Simulation summary

crystal  space group  functional  ρλ along the worst axis [×10⁻¹⁶ Ω m²]  current spin polarization [%]
ZrMnNiAl5  No. 107  DFT (r2SCAN)  20.8  39